Computed values

Within B1WC, La$_6$MoO$_{12}$ (R$\bar{3}$, rhombohedral) is found to have a calculated lowest direct band-gap energy E$_{dir}$ of 3.921 eV.
Within DFT (r2SCAN), CoIr$_7$ (Fm$\bar{3}$m, cubic) is found to have a single-crystal elastic constant C44 of 266.1 GPa, a maximum spin magnetic moment on a single atom of 2.256 Bohr magnetons, a Poisson's ratio ν$_H$ in the Hill approximation of 0.239, a longitudinal sound speed in the polycrystalline material of 5.555 km/s, a transverse wave speed c$_T$ in a polycrystalline solid of 3.255 km/s and a θ$_D$ from the mean sound velocity of 446.4 K.
Within MS-PBEl, BaMnO$_4$Pb (I4mm, tetragonal) is found to have a magnetization M of 0.00 Bohr magnetons per atom.
In3Ga2P2As3 (Imm2) was studied in hybrid DFT (HSE06), where its volume per atom equals 25.1 Å³ per atom.
C$_5$H$_5$ClIN (P2$_1$/m, monoclinic) (-1.5% uniaxial strain along [001]) was studied in MACE-MPA-0+D3(BJ) (machine-learned potential) (remark: doubtful: it relaxed to a cell whose proportions differ from the given one's by over 8%), where its E$_{strained}$ − E$_{unstrained}$ equals 0.303 meV atom⁻¹ and its uniaxial stress (+ tensile, − compressive) equals -0.446 GPa.
Within DFT (r2SCAN), CrHf$_3$N$_4$ (R$\bar{3}$m, rhombohedral) is found to have a magnetization M of 0.25 Bohr magnetons per atom.
N$_5$OV$_6$ (I4/mmm, tetragonal) was studied in PBEsol+DMFT, where its largest local d moment surviving at long times in the paramagnet equals 0.284 Bohr magnetons, its largest instantaneous d-shell moment m$_{inst}$ equals 1.737 Bohr magnetons and its quasiparticle mass enhancement 1/Z equals 1.347.
Within hybrid DFT (HSE06), LaYNi4Ga2 (P-6m2) is found to have a bulk modulus B$_0$ of 94 GPa.
AgAl$_3$Mg$_4$ (P4/mmm, tetragonal) was studied in vdW-DF3-opt1, where its density of states within about 0.2 eV of the Fermi energy equals 0.373 states/eV per atom.
Hf$_2$Hg$_3$Rh (P4mm, tetragonal) was studied in PET-MAD-S 1.6 (machine-learned potential), where its volume per atom equals 19.9 Å³ per atom.
Ba$_2$Pd$_2$S$_3$Se (P$\bar{1}$, triclinic) was studied in DFT (r2SCAN), where its total-energy difference E − E(ordered Pm) equals -2.969 meV atom⁻¹.
Within rSCAN, Mo$_4$Ta$_3$ (R3m, rhombohedral) (remark: doubtful: it includes the strain energy of another functional's geometry) is found to have an E$_f$ of -0.14 eV atom⁻¹.